Calculations on TaPdPt (Ama2) with r2SCAN meta-GGA yield a Fermi-level density of states g(EF) in the presence of SOC of 0.38 per eV per atom.